triclinic SnSiGeO6 (P1); B3LYP (remark: doubtful: it includes the strain energy of another functional's geometry); alloy formation enthalpy from the C2 parent compounds SnSi2O6 and SnGe2O6: 4.603 meV per atom